Simulation summary

dissociation of SiHF* into SiF* and H* on Si-terminated hexagonal MoSi₂(101̄1) by r²SCAN+rVV10//rev-vdW-DF2 (remark: the same calculation in rev-vdW-DF2 missed its lab check; an earlier saddle may be higher; no saddle was found on the path) → energy of the proposed path's top above the adsorbed reactant 0.06 eV
reaction Ti(N(CH3)2)(Cp)* → Ti(N(CH3)2)* + (Cp)* on Si-terminated C54-TiSi2(111) by r²SCAN+rVV10//rev-vdW-DF2 (remark: the same calculation in rev-vdW-DF2 missed its lab check; no saddle, and the path may rise further) → energy of the proposed path's top above the adsorbed reactant 1.96 eV
MoO₂Cl₂(ads) → MoO₂Cl(ads) + Cl(ads) on Mo(110) at an O precoverage of 10.7 nm⁻², 1.12 nm² cell by optB88-vdW//rev-vdW-DF2 (remark: the same calculation in rev-vdW-DF2 missed its lab check on clean surfaces' barriers; the layer rearranges into a higher form than its reference, and a lower one may exist; an adsorbed state may be short-lived; it may split as it lands; the layer has a lower arrangement that the search missed; the barrier may be far too high, as the path may not begin at the reactant's lowest pose; no saddle was found on the path) → energy of the proposed path's top above the adsorbed reactant 0.84 eV
the reaction Mo(N(CH3)2)4* → Mo(N(CH3)2)3* + N(CH3)2* on Si-terminated Mo3Si(110) by rev-vdW-DF2 (remark: this method missed its lab check; an adsorbed state has a lower form, perhaps behind a barrier; no saddle was found on the path) → energy of the proposed path's top above the adsorbed reactant 0.24 eV
the reaction Zn(C2H5)(acac)* → Zn(C2H5)* + acac* on Ni(111), acac: acetylacetonate by rev-vdW-DF2 (remark: this method missed its lab check; no saddle was found on the path) → energy of the proposed path's top above the adsorbed reactant 0.01 eV, energy of the proposed path's top relative to the gas-phase reactant -1.95 eV
reaction Rh(C2H4)(Cp)* → Rh(Cp)* + C2H4* on Al/Rh-terminated RhAl(110) by optB88-vdW//rev-vdW-DF2 (remark: the same calculation in rev-vdW-DF2 missed its lab check; no saddle, as the path falls straight to the products) → energy of the proposed path's top above the adsorbed reactant 0.56 eV
the reaction IrO(Cp)* → IrO* + (Cp)* on Ir(211) by r²SCAN+rVV10//rev-vdW-DF2 (remark: the same calculation in rev-vdW-DF2 missed its lab check; no saddle, as the path falls straight to the products; the top lies below the separated reactants or products) → energy of the proposed path's top above the adsorbed reactant -0.07 eV
reaction Ru(Me-amd)(CO)2* → Ru(CO)2* + Me-amd* on Al-terminated RuAl(100), Me-amd: N,N'-dimethylacetamidinate by rev-vdW-DF2 (remark: this method missed its lab check; no saddle, as the path falls straight to the products) → energy of the proposed path's top above the adsorbed reactant 0.02 eV
SiH₂Br* → SiH₂* + Br* on the Si-terminated NbSi₂(101̄2) surface by r²SCAN+rVV10//rev-vdW-DF2 (remark: the same calculation in rev-vdW-DF2 missed its lab check; no saddle, as the path falls straight to the products) → energy of the proposed path's top above the adsorbed reactant 0.26 eV
Ti–ligand bond scission in Ti(CH₃C(CH₂)CH₃)F₃* giving TiF₃* + CH₃C(CH₂)CH₃* over Al-terminated Al₃Ti(110) by RPBE//rev-vdW-DF2 (remark: no saddle was found on the path) → energy of the proposed path's top above the adsorbed reactant 0.11 eV
*Al(C₂H₅)Cl → *AlCl + *C₂H₅ on the Al-terminated (110) facet of Al₃Ta by optB88-vdW//rev-vdW-DF2 (remark: the same calculation in rev-vdW-DF2 missed its lab check; no saddle, and the path may rise further; the top lies below the separated reactants or products) → energy of the proposed path's top above the adsorbed reactant 0.57 eV
reaction Ni(iPr-amd)2* → Ni(iPr-amd)* + iPr-amd* on Al/Ni-terminated NiAl(110) precovered with 0.6 iPr-amd per nm², 1.64 nm² cell, iPr-amd: N,N'-diisopropylacetamidinate by optB88-vdW//rev-vdW-DF2 (remark: the same calculation in rev-vdW-DF2 missed its lab check on clean surfaces' barriers; the barrier may be far too high, as the top wasn't joined to the reactant; no saddle, as the path falls straight to the products) → energy of the proposed path's top above the adsorbed reactant 0.31 eV